- tetragonal Ta₅WCrC₅ (P4/nmm, #129): r²SCAN calculated band gap 0.00 eV